crystal  functional  remark  result
non-crystalline GeTeSeS (atomic ratio Ge:Te:Se:S = 20:30:25:25)  r²SCAN+rVV10  a learned potential made the glass; this method failed its lab check; its conductivities tend to be low  Allen–Feldman thermal conductivity κ$_{AF}$ at T = 600 K 0.133 W/(m·K)
non-crystalline Al–Hf–O–N (21.6 at.% Al, 18.4 at.% Hf, 41.4 at.% O and 18.6 at.% N)  r²SCAN+rVV10  a learned potential made the glass; this method failed its lab check; its conductivities tend to be low  Allen–Feldman thermal conductivity κ$_{AF}$ at T = 100 K 0.346 W/(m·K); Allen–Feldman thermal conductivity κ$_{AF}$ at T = 150 K 0.512 W/(m·K); Allen–Feldman thermal conductivity κ$_{AF}$ at T = 200 K 0.646 W/(m·K); Allen–Feldman thermal conductivity κ$_{AF}$ at T = 250 K 0.749 W/(m·K); Allen–Feldman thermal conductivity κ$_{AF}$ at T = 400 K 0.928 W/(m·K); Allen–Feldman thermal conductivity κ$_{AF}$ at T = 500 K 0.986 W/(m·K)
non-crystalline Si–Y–O–N (27.9 at.% Si, 12.5 at.% Y, 29.8 at.% O and 29.8 at.% N)  r²SCAN+rVV10  a learned potential made the glass; this method failed its lab check; its conductivities tend to be low  Allen–Feldman thermal conductivity κ$_{AF}$ at T = 600 K 1.04 W/(m·K)
non-crystalline Ta–Si–Zr–Y–O (12.1 at.% Ta, 9.6 at.% Si, 7 at.% Zr, 3.2 at.% Y and 68.2 at.% O)  r²SCAN+rVV10  a learned potential made the glass; this method failed its lab check; its conductivities tend to be low  Allen–Feldman thermal conductivity κ$_{AF}$ at T = 600 K 0.819 W/(m·K)
non-crystalline AsSbTeSe (atomic ratio As:Sb:Te:Se = 17:27:50:6)  r²SCAN+rVV10  a learned potential made the glass; this method failed its lab check; its conductivities tend to be low  Allen–Feldman thermal conductivity κ$_{AF}$ at T = 600 K 0.158 W/(m·K)
amorphous Zn50Ge30W20 oxide  r²SCAN+rVV10  a learned potential made the glass; this method failed its lab check; its conductivities tend to be low  Allen–Feldman thermal conductivity κ$_{AF}$ at T = 100 K 0.370 W/(m·K); Allen–Feldman thermal conductivity κ$_{AF}$ at T = 150 K 0.469 W/(m·K); Allen–Feldman thermal conductivity κ$_{AF}$ at T = 200 K 0.531 W/(m·K); Allen–Feldman thermal conductivity κ$_{AF}$ at T = 250 K 0.575 W/(m·K); Allen–Feldman thermal conductivity κ$_{AF}$ at T = 400 K 0.647 W/(m·K); Allen–Feldman thermal conductivity κ$_{AF}$ at T = 500 K 0.671 W/(m·K)
non-crystalline GeTeSe (atomic ratio Ge:Te:Se = 48:25:27)  r²SCAN+rVV10  a learned potential made the glass; this method failed its lab check; its conductivities tend to be low  Allen–Feldman thermal conductivity κ$_{AF}$ at T = 600 K 0.189 W/(m·K)
non-crystalline SiB$_{0.312}$C$_{1.812}$ (mass density 2.629 g cm⁻³)  r²SCAN+rVV10  a learned potential made the glass; this method failed its lab check; its conductivities tend to be low  Allen–Feldman thermal conductivity κ$_{AF}$ at T = 600 K 1.54 W/(m·K)
amorphous Ga29Ge13Se58  r²SCAN+rVV10  a learned potential made the glass; this method failed its lab check; its conductivities tend to be low  Allen–Feldman thermal conductivity κ$_{AF}$ at T = 100 K 0.189 W/(m·K); Allen–Feldman thermal conductivity κ$_{AF}$ at T = 150 K 0.208 W/(m·K); Allen–Feldman thermal conductivity κ$_{AF}$ at T = 200 K 0.216 W/(m·K); Allen–Feldman thermal conductivity κ$_{AF}$ at T = 250 K 0.221 W/(m·K); Allen–Feldman thermal conductivity κ$_{AF}$ at T = 400 K 0.226 W/(m·K); Allen–Feldman thermal conductivity κ$_{AF}$ at T = 500 K 0.227 W/(m·K)
non-crystalline Ta–Ba–O (23.4 at.% Ta, 9.1 at.% Ba and 67.5 at.% O)  r²SCAN+rVV10  a learned potential made the glass; this method failed its lab check; its conductivities tend to be low  Allen–Feldman thermal conductivity κ$_{AF}$ at T = 100 K 0.303 W/(m·K); Allen–Feldman thermal conductivity κ$_{AF}$ at T = 150 K 0.390 W/(m·K); Allen–Feldman thermal conductivity κ$_{AF}$ at T = 200 K 0.454 W/(m·K); Allen–Feldman thermal conductivity κ$_{AF}$ at T = 250 K 0.502 W/(m·K); Allen–Feldman thermal conductivity κ$_{AF}$ at T = 400 K 0.583 W/(m·K); Allen–Feldman thermal conductivity κ$_{AF}$ at T = 500 K 0.610 W/(m·K)
non-crystalline Zn–Mg–Ga–Al–O (27 at.% Zn, 9.5 at.% Mg, 6.6 at.% Ga, 4.3 at.% Al and 52.7 at.% O)  r²SCAN+rVV10  a learned potential made the glass; this method failed its lab check; its conductivities tend to be low  Allen–Feldman thermal conductivity κ$_{AF}$ at T = 100 K 0.466 W/(m·K); Allen–Feldman thermal conductivity κ$_{AF}$ at T = 150 K 0.617 W/(m·K); Allen–Feldman thermal conductivity κ$_{AF}$ at T = 200 K 0.718 W/(m·K); Allen–Feldman thermal conductivity κ$_{AF}$ at T = 250 K 0.787 W/(m·K); Allen–Feldman thermal conductivity κ$_{AF}$ at T = 400 K 0.892 W/(m·K); Allen–Feldman thermal conductivity κ$_{AF}$ at T = 500 K 0.924 W/(m·K)
non-crystalline GeSbTeSe (atomic ratio Ge:Sb:Te:Se = 40:26:14:20)  r²SCAN+rVV10  a learned potential made the glass; this method failed its lab check; its conductivities tend to be low  Allen–Feldman thermal conductivity κ$_{AF}$ at T = 600 K 0.172 W/(m·K)
non-crystalline In–Si–O (31.7 at.% In, 6.9 at.% Si and 61.4 at.% O)  r²SCAN+rVV10  a learned potential made the glass; this method failed its lab check; its conductivities tend to be low  Allen–Feldman thermal conductivity κ$_{AF}$ at T = 600 K 0.754 W/(m·K)
non-crystalline Al–Nb–O (34.1 at.% Al, 4.2 at.% Nb and 61.7 at.% O)  r²SCAN+rVV10  a learned potential made the glass; this method failed its lab check; its conductivities tend to be low  Allen–Feldman thermal conductivity κ$_{AF}$ at T = 600 K 1.70 W/(m·K)
non-crystalline Si–Mg–Ti–O (21.5 at.% Si, 14.9 at.% Mg, 1.9 at.% Ti and 61.7 at.% O)  r²SCAN+rVV10  a learned potential made the glass; this method failed its lab check; its conductivities tend to be low  Allen–Feldman thermal conductivity κ$_{AF}$ at T = 100 K 0.489 W/(m·K); Allen–Feldman thermal conductivity κ$_{AF}$ at T = 150 K 0.711 W/(m·K); Allen–Feldman thermal conductivity κ$_{AF}$ at T = 200 K 0.864 W/(m·K); Allen–Feldman thermal conductivity κ$_{AF}$ at T = 250 K 0.972 W/(m·K); Allen–Feldman thermal conductivity κ$_{AF}$ at T = 400 K 1.15 W/(m·K); Allen–Feldman thermal conductivity κ$_{AF}$ at T = 500 K 1.21 W/(m·K)
non-crystalline Zn–In–Sn–O (24.3 at.% Zn, 16.3 at.% In, 3.5 at.% Sn and 55.8 at.% O)  r²SCAN+rVV10  a learned potential made the glass; this method failed its lab check; its conductivities tend to be low  Allen–Feldman thermal conductivity κ$_{AF}$ at T = 600 K 0.864 W/(m·K)